Formula; Space group; System; Theory; Remark; Result; observed
K2AgInCl6; Fm-3m; -; PBEsol; -; "mass density 3.164 g/cm³; average distance from each atom to its closest neighbor 2.744 Å; lattice parameter a 10.25 Å; average distance from the K site to its 12 nearest neighbors 3.626 Å"; -
Si2CGe; R3m; -; PBE; -; "mass density 3.807 g/cm³; average distance from each atom to its closest neighbor 2.044 Å; lattice parameter a 3.447 Å; mean first-shell distance at the Si site 2.024 Å"; -
HfRu3; Pm-3m; -; r2SCAN; doubtful; mass density 13.26 g/cm³; -
GaAlO3; R32; R32 configuration, 12% heteroatomic pairs; PBEsol; -; "mass density 5.253 g/cm³; average distance from each atom to its closest neighbor 1.887 Å; lattice parameter a 4.888 Å; c 26.53 Å"; -
Zr4C3; R-3m; -; PBEsol; -; "mass density 6.523 g/cm³; average distance from each atom to its closest neighbor 2.270 Å; lattice parameter a 3.322 Å; c 32.03 Å; mean first-shell distance at the Zr site 2.319 Å"; -
ScNbSn2; Pmn2_1; -; PBE; -; "mass density 7.070 g/cm³; average distance from each atom to its closest neighbor 2.839 Å; lattice parameter a 4.200 Å; unit cell dimension b 7.465 Å; c 5.623 Å; average distance from the Sn site to its 9 nearest neighbors 2.971 Å"; -
AlP3N4; Pmm2; -; PBE+D3(BJ); -; "mass density 3.227 g/cm³; average distance from each atom to its closest neighbor 1.724 Å; lattice parameter a 3.470 Å; unit cell dimension b 5.703 Å; c 4.575 Å; average distance from the P site to its 3 nearest neighbors 1.774 Å"; -
LuBiTi2O6; P4/mmm; -; LDA; -; "mass density 8.387 g/cm³; average distance from each atom to its closest neighbor 2.057 Å; lattice parameter a 3.818 Å; c 7.819 Å; average distance from the Ti site to its 6 nearest neighbors 1.937 Å"; -
ε-GaTe; -; -; PBE+D3(BJ); -; "mass density 5.494 g/cm³; average distance from each atom to its closest neighbor 2.560 Å; lattice parameter a 4.082 Å; c 16.53 Å; average distance from the Te site to its 3 nearest neighbors 2.681 Å"; GaTe (monoclinic, C2/m): density 5.44 g/cm³
SnCd3S4; P4/mmm; -; rev-vdW-DF2; -; "mass density 5.673 g/cm³; average distance from each atom to its closest neighbor 2.716 Å; lattice parameter a 3.935 Å; c 11.04 Å; average distance from the Cd site to its 3 nearest neighbors 2.743 Å"; -
Y3Sc2BN6; P3m1; -; PBE; -; "mass density 5.170 g/cm³; average distance from each atom to its closest neighbor 2.268 Å; lattice parameter a 3.286 Å; c 15.51 Å; average distance from the B site to its 6 nearest neighbors 2.107 Å"; -
Mn3Ag2Al5; P4/mmm; -; PBEsol; -; "mass density 6.092 g/cm³; average distance from each atom to its closest neighbor 2.631 Å; lattice parameter a 2.787 Å; average distance from the Al site to its 12 nearest neighbors 2.715 Å"; -
In2AlPSb2; P3m1; -; PBEsol; -; "mass density 4.969 g/cm³; average distance from each atom to its closest neighbor 2.590 Å; lattice parameter a 4.377 Å; c 10.70 Å; average distance from the P site to its 4 nearest neighbors 2.567 Å"; -
NbMoS3Se; P3m1; -; PBE+D3(BJ); -; "mass density 5.447 g/cm³; average distance from each atom to its closest neighbor 2.453 Å; lattice parameter a 3.257 Å; c 12.08 Å; average distance from the Mo site to its 6 nearest neighbors 2.471 Å"; -
Sc5Ga2N7; C2/m; -; PBEsol; -; "mass density 5.100 g/cm³; average distance from each atom to its closest neighbor 2.180 Å; lattice parameter a 10.29 Å; unit cell dimension b 3.120 Å; c 9.443 Å; cell angle beta (conventional cell) 96.67 degrees"; -
Sn3Zn3As4; P-42m; -; r2SCAN; -; "mass density 5.536 g/cm³; average distance from each atom to its closest neighbor 2.663 Å; lattice parameter a 6.201 Å; c 6.646 Å; average distance from the Sn site to its 8 nearest neighbors 3.069 Å"; -
Ta2Nb3C5; P-6m2; -; PBEsol; -; "mass density 10.27 g/cm³; average distance from each atom to its closest neighbor 2.254 Å; lattice parameter a 3.025 Å; c 14.29 Å; average distance from the C site to its 6 nearest neighbors 2.257 Å"; -
NbAs; I41md; -; PBEsol; -; "mass density 8.125 g/cm³; average distance from each atom to its closest neighbor 2.603 Å; lattice parameter a 3.440 Å; c 11.59 Å; average distance from the Nb site to its 6 nearest neighbors 2.607 Å"; density 7.93 g/cm³ (tetragonal), a = 3.452, c = 11.68 Å (NbAs type)
LaBiSc2O6; P-3m1; -; LDA; -; "mass density 6.236 g/cm³; average distance from each atom to its closest neighbor 2.097 Å; lattice parameter a 3.647 Å; c 12.34 Å; average distance from the Bi site to its 6 nearest neighbors 2.366 Å"; -
CaZrAs2Si2; Imm2; -; PBE; -; "mass density 4.490 g/cm³; average distance from each atom to its closest neighbor 2.604 Å; lattice parameter a 3.661 Å; unit cell dimension b 3.666 Å; c 18.59 Å; mean first-shell distance at the As site 2.485 Å"; -
Cs2SnCdCl6; P4/mmm; -; PBEsol; -; "mass density 3.808 g/cm³; average distance from each atom to its closest neighbor 2.846 Å; lattice parameter a 5.394 Å; c 10.64 Å; average distance from the Cd site to its 6 nearest neighbors 2.643 Å"; -
Cs2CuAlCl6; P4/mmm; -; PBE; -; "mass density 3.409 g/cm³; average distance from each atom to its closest neighbor 2.614 Å; lattice parameter a 4.947 Å; c 11.32 Å; mean first-shell distance at the Cl site 2.426 Å"; -
CdSnO2; P-6m2; -; r2SCAN+rVV10; -; "mass density 6.521 g/cm³; average distance from each atom to its closest neighbor 2.103 Å; lattice parameter a 3.657 Å; c 11.57 Å; mean first-shell distance at the O site 2.258 Å"; -
EuBi3; P4/mmm; +0.75% biaxial strain parallel to (001); PBEsol; -; "mass density 10.81 g/cm³; (001) out-of-plane strain -1.158 %"; -